PBEsol at r²SCAN's lattice predicts that a S dopant on an O site in m-hafnium oxide (charge state 0, 3-fold coordinated O site, C1 symmetry) has a mean separation of the defect's sulfur atom from 2 neighbouring hafnium atoms of 2.370 angstrom.